Computed values

When trigonal Mg$_8$S$_7$Se (P3m1) is calculated with GGA-PBE, the calculated minimum direct band gap is 2.624 eV.